Computed values

PBEsol gives a (010) slab of MgHg2S3 (Imm2) (6.1 Å film) an ionization potential (IP) of 6.0 eV.
HSE06 gives a (001) slab of thallium chloride (Fm-3m) (19.0 Å film) an ionization potential (IP) of 6.0 eV.
PBEsol predicts that the (001) surface of Ag2GeS3 (P21/c) (11.7 Å film) has an ionization potential (IP) of 5.5 eV.
HSE06+D3 predicts that a 2D sheet of ZnS2C2O6F6 (R-3) (1 layer) has an ionization potential (IP) of 9.2 eV.